Compound, Symmetry, System, Functional, Remark, Result
LuScCCl2, P2/m, -, HSE06+D3(BJ), -, directionally averaged hole effective mass (harmonic mean) 0.832 m0; Voigt–Reuss–Hill shear modulus 33.41 GPa; modulus of elasticity (Hill average) 82.90 GPa; ω_max(Γ) of the simulation cell 615.3 1/cm; enthalpy of mixing ΔH_mix from the R-3m end members Lu₂CCl₂ and Sc₂CCl₂ 12.95 meV per atom; Poisson's ratio from the Hill-averaged bulk and shear moduli 0.240
Sr4CoAu, P4/mmm, -, PBEsol, doubtful, largest on-site spin moment 0.001 μ_B; spin polarisation near the Fermi level -25.76 %
As2 Ca1 La1 Pd2, P-3m1, -, SevenNet-0 (machine-learned potential), -, minimum optical phonon frequency ω_min at the Γ point (imaginary modes negative) 55.25 1/cm
Ga3 In1 S2 Te2, P3m1, +3.38% [1-100]/[11-20] shear strain, rVV10, without LO-TO splitting, top zone-centre optical mode 275 1/cm
C1 Hf1 Zr2, C2/c, -, MACE-MPA-0 (machine-learned potential), -, enthalpy of formation -0.4 eV atom⁻¹
chalcopyrite GaAlN₂, -, -, r2SCAN, -, calculated band gap 3.4 eV
Ca2 O7 Sr1 Ti2, I4/mmm, -, PBEsol, -, bulk modulus B0 162 GPa
Ge4 Mo1 Nb1, C2/m, -, r2SCAN, -, enthalpy of formation -0.2 eV atom⁻¹